DFT results

According to DFT-r2SCAN, Zr2TiCu (P4_2/mmc) has a density of 6.580 g/cm³, a mean distance to the nearest neighbour of 2.686 Å, a lattice constant a of 5.320 Å, a lattice constant c of 5.241 Å and a mean distance from the Cu site to its 12 nearest neighbours of 2.959 Å.

According to DFT-PBEsol, ZrCoZn (Imma) has a density of 8.248 g/cm³, a mean distance to the nearest neighbour of 2.565 Å, a lattice constant a of 5.021 Å, a lattice constant b of 5.087 Å, a lattice constant c of 6.796 Å and a mean distance from the Zr site to its 16 nearest neighbours of 2.949 Å.

When NaAsS2 (monoclinic, P21/c) is measured, the density is 2.86 g/cm³ (directly measured density). According to DFT-PBEsol, NaAsS2 (R-3m) has a density of 3.410 g/cm³, a mean distance to the nearest neighbour of 2.643 Å, a lattice constant a of 3.712 Å, a lattice constant c of 19.84 Å and a mean distance from the S site to its 6 nearest neighbours of 2.713 Å.

According to DFT-r2SCAN, ZrMoPt4 (Pmmm) has a density of 16.71 g/cm³, a mean distance to the nearest neighbour of 2.777 Å, a lattice constant a of 2.868 Å, a lattice constant b of 3.913 Å, a lattice constant c of 8.567 Å and a mean distance from the Zr site to its 12 nearest neighbours of 2.856 Å.